Computed values

* V_Si near the interface of Hf0.5Zr0.5O2/SiO2 on Si(001), 1.7 Å into the Si from interface 1, the upper (001) face of Si against SiO2, at a site bonded to 4 Si: HISS (remark: one site in one model; a nearby site is lower; a lower state of another sort isn't counted; the defect moves or rebonds away from this site; includes a wider rearrangement of the stack; the same calculation in HSE06 missed its lab check) U_eff = E(q+1) + E(q−1) − 2E(q) at q = +1 0.15 eV, U_eff = E(q+1) + E(q−1) − 2E(q) at q = 0 1.36 eV
* aqueous cleavage of the Si-C bond of the corner unit SiH-CH2 of the Si4(CH2)6 cage, H-terminated at its other corners (cluster model of SiC), by HF2⁻, 3 further explicit waters, etchant at 1 mol/L, direct path with no adduct: r2SCAN-D4/SMD//B3LYP-D4 (remark: this method missed its lab check) ΔG of the reactant complex vs. separated reactants (25 °C) 25.4 kJ/mol, TS ΔG relative to infinitely separated reactants, Si-F bond formation, Si-C bond cleavage and H transfer, 25 °C 156.0 kJ/mol, product-complex free energy at 25 °C, referenced to the free reactants -52.9 kJ/mol
* Nb_Ta in a-TaC, mean over sites: DFT-r2SCAN (remark: not checked against measurements; a learned potential made the glass; sites were chosen for an easy hop of the host's atom) binding energy with an adjacent tantalum vacancy, positive when binding is favorable -0.01 eV, barrier to jump into a neighbouring Ta vacancy 1.31 eV, difference in vacancy-mediated diffusion activation energy from Ta self-diffusion, taken as barrier difference less vacancy binding energy -0.10 eV
* reaction Ti(N(CH3)2)2Cl2* → Ti(N(CH3)2)2Cl* + Cl* on Al-terminated γ-TiAl(110) precovered with 3.7 N(CH3)2 per nm², 1.37 nm² cell: harmonic transition-state theory on RPBE//rev-vdW-DF2 (remark: may include the slab's own magnetism; the program warned about an electronic state; the layer rearranges into a higher form than its reference, and a lower one may exist; may be too fast, as any rise to the separated fragments isn't counted) log10 of the reactive sticking coefficient at 300 °C, neglecting site blocking by the layer -43.2
* Ru(CO)4* → Ru(CO)3* + CO* on Ru(0001): RPBE//rev-vdW-DF2 (remark: a ligand is bound by another atom than usual; it probably has a faster way to split; an earlier saddle may be higher; the top lies below the separated reactants or products) intrinsic activation energy of the surface step, from the adsorbed reactant -0.13 eV
* a-InGaO (In:Ga = 2:1), O atom (bonded to 3 In and 1 Ga at 1.98 to 2.32 Å), defect-free, quenched sample 8: HSE06 on r2SCAN geometries (remark: such values missed their lab check; a learned potential made the glass) ¹⁷O quadrupolar coupling constant C_Q 3.14 MHz
* zinc-blende GaAs (space group F-43m), Hf on Ga's site, in its lowest form at each charge: DD-r2SCAN donor level (0/+1) above E_v 1.27 eV, ∂(ε(+1/0) − E_VBM)/∂P -6 meV/GPa, shift per unit pressure of the (+1/0) trap depth measured from the conduction band edge, E_C − E_T 120 meV/GPa
* Si (space group P63/mmc), hexagonal-diamond structure, in tension along [2-1-10], other stresses relaxed: RPBE (remark: not checked against measurements) engineering strain at the peak of the tensile stress–strain curve 22.5 %
* N out-diffusion at the Si-terminated C49-TiSi2(021) surface, axes a < c < b, the most weakly bound atom of an adsorbed layer of 9.8 N atoms/nm² (8 per cell), with the others left on the surface, from its most stable site up to 2.37 Å deep to that on the surface: rev-vdW-DF2 (remark: not checked against measurements; the real surface would probably be partly covered by its own adatoms; the layer reconstructs the surface, and other reconstructions may be lower; a whole plane shifted sideways, so it may depend on the slab's size; a lower route may have been missed; the highest saddle may be that of a move along the surface; rough, as the saddle is mainly a motion of other atoms) zero-point energy (ZPE) contribution to the activation barrier -0.03 eV, preexponential factor A at 300 °C 8.3e+12 s⁻¹
* a-GaZnO (Ga:Zn = 1:2), O atom (bonded to 1 Ga and 2 Zn; to 1 Ga and 3 Zn without the defect; 1.45 Å from the defect) at interstitial H (charge -1; as a hydroxyl; nearest metals Zn at 2.2 Å, Zn at 2.4 Å, Zn at 2.5 Å, Zn at 2.6 Å and Zn at 2.7 Å): LAK on r2SCAN geometries (remark: such values missed their lab check; a learned potential made the glass; metals trap two of the electrons, and in HSE06 such forms are almost never as stable as charge +1; includes a lasting rearrangement of the glass) ¹⁷O quadrupolar coupling constant C_Q -3.73 MHz
* OH-terminated amorphous InGaZnO4 (6.9 OH nm⁻²), reaction OH* + MeOH → OMe* + H2O (surface group's replacement), 1.16 nm² cell: r2SCAN+rVV10 (remark: one patch of a glass that a learned potential made; charges from the smooth valence density) Bader partial charge q of the Ga reaction center in the transition state 1.94 e
* adsorbate-free Ti (0001) facet, C atom (in C3H7Si; bonded to 2 H and Si, and to 3 Ti of the surface; one of 2 alike) of reacted SiMe3Cl (split into C3H7Si (on Ti), 2 × H (on Ti) and Cl (on Ti)), coverage 0.84 per nm²: r2SCAN ΔSCF on r2SCAN+rVV10 geometries (remark: not checked against measurements; other products may be lower) C 1s core-level shift relative to C bonded to 3 H and Si in gas-phase SiMe3Cl (adsorbate-free surface's work function added) -2.05 eV, initial-state part of the C 1s shift (relative to C bonded to 3 H and Si in gaseous SiMe3Cl, after adding the adsorbate-free surface's work function) 1.60 eV, final-state (screening) part of the C 1s shift (relative to C bonded to 3 H and Si in gaseous SiMe3Cl, after adding the adsorbate-free surface's work function) -3.65 eV
* ordered PbZr0.5Ti0.5O3 (space group R3m), Ta_i: DD-RSH-CAM (remark: the guest may have taken a host atom's site; this charge state isn't settled) Ta–O nearest-neighbour bond length for charge +1 1.89 angstrom
* the reaction MoCl4(g) + 2 BH3(g) → Mo(s) + 2 BHCl2(g) + 2 H2(g): r2SCAN+rVV10//rev-vdW-DF2 (remark: this method missed its lab check, putting depositions too far uphill) ΔE_rxn (electronic) -2.72 eV, reaction Gibbs energy at 200 °C with all gaseous species at partial pressures of 1 bar -3.19 eV, reaction Gibbs energy at 300 °C with all gaseous species at partial pressures of 1 bar -3.27 eV, reaction Gibbs energy at 400 °C with all gaseous species at partial pressures of 1 bar -3.35 eV
* tellurobismuthite (Bi2Te3), I_Te, on the 3a site with 6 Bi neighbours at a mean 3.27 Å, with the pure elements as reservoirs: DFT-HSE06 (remark: not checked against measurements) defect formation enthalpy with the Fermi energy at midgap -0.17 eV, lowest-formation-energy charge state at midgap 1 e, formation energy at the VBM for charge state +1 -0.60 eV
* wurtzite ZnO, Pt_i, in the lowest form on its migration path: DFT-HSE06 (remark: a rival form or path lies close; not checked against measurements) algebraically smallest eigenvalue of P_ij, the elastic dipole tensor, in the 0 charge state (positive if the crystal expands) 13.9 eV, intermediate eigenvalue of the elastic dipole tensor in charge state 0 (positive for lattice expansion) 19.2 eV, maximum eigenvalue of the elastic dipole tensor P_ij for q = 0 (positive = expansive) 21.8 eV
* bare AlN(10-10), ordered monolayer of the thiol C11H24OS (R-SH → RS* + H*, R = 11-hydroxyundecyl, H* on a surface anion), 4.32 molecules per nm², 2 per cell: rev-vdW-DF2 (remark: not checked against measurements) reaction energy per molecule relative to the uncoated surface and gas-phase molecules (negative = favorable) -3.92 eV, monolayer formation energy per unit area from the uncoated surface and the gas (negative if favourable) -16.9 eV/nm²
* ScAl3 (space group Pm-3m), L12 structure, under a constant hydrostatic pressure of 8 GPa, in tension along [111], other stresses relaxed, stress and strain counted from the hydrostatic state: RPBE true stress in tension at 15% strain 19.7 GPa, true stress in tension at 17.5% strain 20.6 GPa, true stress in tension at 20% strain 21.2 GPa, true stress in tension at 22.5% strain 21.6 GPa, true stress in tension at 25% strain 21.9 GPa, true stress in tension at 27.5% strain 22.2 GPa
* Ge(100)-2×1 with the dangling bond of every dimer atom saturated by one H, etch step (*Ge)2GeBr2 + Br2(g) → (*Ge)GeBr3 + *GeBr (Br2 breaking the Ge-Ge back bond; once the site has reacted with 1 HBr), 1.28 nm² cell: RPBE//r2SCAN+rVV10 (remark: not checked against measurements) product energy relative to the separated reactants -0.38 eV, reaction energy from separated reactants to product at the most favorable site found -0.43 eV
* process H2O2 + Cd(OH)(TeH)(H2O)2 → H2O + Cd(OH)(OTeH)(H2O)2 in the aqueous phase, undissociated molecules at 1 mol/L in pure water, no explicit solvent: PBE0-D3(BJ)/SMD//B3LYP-D4 (remark: checked against only a few measurements) reaction free energy at 25 °C -140.8 kJ/mol
* gaseous NbMe4, name: tetramethylniobium: binary-encounter-Bethe (BEB) theory on G0W0 levels//ωB97X-D3(BJ) (remark: not checked against measurements) peak total electron-impact ionisation cross-section 20.1 Å², electron impact energy at maximum σ_ion 68 eV
* the gas-phase reaction Ru(cyclo[CHCHCHCHN])(EtCp) + Si(NH2)4 → Ru(cyclo[CHCHCHCHN])(NHSi(NH2)3) + EtCpH, second reactant: a molecular model of an amino group; surface modeled: silicon nitride; EtCpH: 1-ethylcyclopentadiene: PW6B95-D3(BJ)//ωB97X-D3(BJ) (remark: not checked against measurements; the new group bends back onto the metal, which a surface may not allow) H(products) − H(reactants) at 298 K 200.9 kJ/mol
* hafnon (HfSiO4), Ni_Si: DFT-HSE06 (remark: this method missed its lab check on levels) zero-phonon line (ZPL) for electron capture at q = -1 3.66 eV, lattice relaxation energy for electron capture by the -1 charge state 1.00 eV, mean phonon energy E_ph for capture of an electron by the -1 charge state 86 meV, lower bound on the HR factor for electron capture at charge -1 11.6, configuration-coordinate crossing-point barrier for electron capture by the -1 charge state 1.76 eV, PL peak position for radiative electron capture by the -1 charge state 2.66 eV
* α-cristobalite SiO2(101) slab bearing 4.9 single silanols (≡Si-OH) per square nanometer of surface, band of the O-H stretch of OH bonded to Hf (mixed with the O-H stretch of OH bonded to Hf and In; one mode per cell) at the reacting site after the step Hf-O-H* + InMe3 → Hf-O-InMe2* + CH4 (earlier: HfCl4 binds at O-H and loses Cl as HCl, then H2O replaces the grafted group's Cl with OH, releasing HCl (three times)), 1.6 nm² cell: DFT-PBEsol (remark: the product may have lower forms) average interatomic distance in the bonds that stretch 0.969 angstrom
* adsorbate-free Cu (111) facet, surface Cu atom (bonded to 9 Cu, and to Co of the adsorbate; level with the adsorbate-free surface's top heavy atom; one of 2 alike) beside the adsorbed product of the step CoCp(CO)2 → Co(C5H5)(CO)* + CO*, coverage 1.14 per nm²: r2SCAN+rVV10 (remark: not fully relaxed in its magnetic state; the product may have lower forms) shortest Cu–Cu bond length 2.50 angstrom, longest Cu-Cu bond distance 2.54 angstrom, Cu–Co bond length to the adsorbate 2.48 angstrom
* wurtzite GaN, Cd_Ga-Mn_Ga complex, charge +1, spin 1, about Cs symmetry, nucleus: Ga with 4 N at 1.92 to 2.03 Å, 3.2 Å from the atom with the most spin, mean of 2 alike: DD-PBE0 on HSE06 geometries (remark: the isotropic part lacks core polarization) A_iso(⁶⁹Ga) 25.7 MHz, dipolar hyperfine coupling T(⁶⁹Ga) (A∥ = A_iso + 2T) 2.06 MHz
* pristine (0001) facet of hexagonal-phase La2O3, C atom (bonded to 3 H and C) of intact adsorbed acetic acid, coverage 0.83 per nm²: r2SCAN ΔSCF on r2SCAN+rVV10 geometries (remark: not checked against measurements; at best metastable, as a reacted form is lower; a little less sure, as it converged slowly) ΔBE(C 1s) vs. C bonded to 3 H and C in AcOH(g) -2.25 eV, relaxation contribution to the C 1s chemical shift, referenced to carbon bonded to 3 H and one C in the free AcOH molecule -1.37 eV
* ordered In0.5Al0.5P (space group P-4m2), Hf_Al: DFT-HSE06 (remark: a further charge may be stable; this method missed its lab check) upper limit of the stable charge-state range 1 e, lowest stable charge state 0.00 e
* β-Si3N4(0001) with surface densities of 6.0 nm⁻² for NH2 and 6.0 nm⁻² for NH, band of the scissor of NH2 bonded to Si (3 modes per cell) at the reacting site before the step N-H* + Si(nPr)(OMe)3 → N-Si(nPr)(OMe)2* + MeOH, 1.5 nm² cell: r2SCAN+rVV10 (remark: such values missed their lab check in r2SCAN+rVV10) intensity-weighted centroid of the harmonic frequencies 1530 1/cm, ω_harm (D in place of H) 1147 1/cm
* HfO2 (space group Pca21), La_Hf-Ta_Hf complex, charge -1, spin 1/2, about C1 symmetry, nucleus: Hf with 7 O at 2.04 to 2.23 Å, 3.5 Å from the atom with the most spin: DFT-HSE06 (remark: hardly checked against measurements for such a metal; the electron may be partly the host's own; the isotropic part lacks core polarization) isotropic hyperfine coupling constant of ¹⁷⁷Hf 15.0 MHz, ¹⁷⁷Hf dipolar HFC A_dip (A∥ = A_iso + 2A_dip) -0.44 MHz
* H interstitial in amorphous In-Ga-Zn-O (In:Ga:Zn = 3:2:1), 174-atom sample no. 4, Fermi level at the conduction band minimum, against ½H2: HISS (remark: a learned potential made the glass; not checked against measurements) ΔE_f of OH adjacent to two trapped electrons at its lowest-energy site (q = -1) -0.18 eV
* Si vacancy decorated with H near the interface of a SiO2 overlayer on the polar faces of 4H-SiC, 0.7 Å into the 4H-SiC from interface 1, the Si face, (0001), of 4H-SiC against SiO2: DFT-r2SCAN (remark: one site in one model; the defect moves or rebonds away from this site; includes a wider rearrangement of the stack; a broken-symmetry spin state; not checked against measurements) reaction energy of defect passivation against molecular H2, with the Fermi level half the band gap above the 4H-SiC valence band edge (positive if endothermic, negative if exothermic) -0.86 eV